Compound & Symmetry & Case & Method & Remark & Result \\
\hline
Cr₃Al₂B₂ & Cmmm & - & DFT (r2SCAN) & not the ground state & density of states within about 0.2 eV of the Fermi level 0.352 states/eV per atom; spin polarisation near the Fermi level -60.07 %; largest spin moment on one atom 2.584 μB \\
VCo₂Pb & Fm3̄m & - & HSE12s & - & density of states within about 0.2 eV of the Fermi level 0.286 states/eV per atom; spin polarisation near the Fermi level 25.12 %; largest spin moment on one atom 2.579 μB \\
Cu3AuSn6 & R-3m & on the lattice of Pd3AuSn6 & DFT (r2SCAN) & - & density of states within about 0.2 eV of the Fermi level 0.417 states/eV per atom \\
Zr₅Rh₄Co & P4/mmm & - & DFT-PBEsol & - & density of states within about 0.2 eV of the Fermi level 0.960 states/eV per atom \\
TaV₃Pt₄ & Pmm2 & - & DFT-PBEsol & - & density of states within about 0.2 eV of the Fermi level 0.754 states/eV per atom \\
Ta₅Cr₂ & R3̄m & - & WC & - & density of states within about 0.2 eV of the Fermi level 1.067 states/eV per atom \\
Co₅Ni₃Cu₂ & Amm2 & - & optPBE-vdW & - & density of states within about 0.2 eV of the Fermi level 1.099 states/eV per atom; spin polarisation near the Fermi level -71.52 %; largest spin moment on one atom 1.649 μB \\
InGaTe₃ & R3m & - & BEEF-vdW & - & density of states within about 0.2 eV of the Fermi level 0.377 states/eV per atom \\
Ta₂MoGa₂ & P4/mbm & - & TPSS & - & density of states within about 0.2 eV of the Fermi level 0.284 states/eV per atom \\
Cu2HgGeSeTe3 & Cm & on the lattice of Cu2HgGeSTe3 & PBEsol+D3 & - & density of states within about 0.2 eV of the Fermi level 0.069 states/eV per atom \\
HfTaGe & I4/mmm & - & HSE12s & - & density of states within about 0.2 eV of the Fermi level 0.331 states/eV per atom; shear modulus (Hill average) 82.85 GPa; Young's modulus (Hill average) 213.9 GPa; elastic constant C11 224.8 GPa; elastic constant C12 173.9 GPa; elastic constant C13 101.8 GPa \\
AlY & Pm3̄m & - & optB88-vdW & - & density of states within about 0.2 eV of the Fermi level 0.381 states/eV per atom; mean Fermi velocity 5.543 10⁵ m/s; shear modulus (Hill average) 32.46 GPa; Young's modulus (Hill average) 83.26 GPa; elastic constant C11 80.07 GPa; elastic constant C12 55.64 GPa \\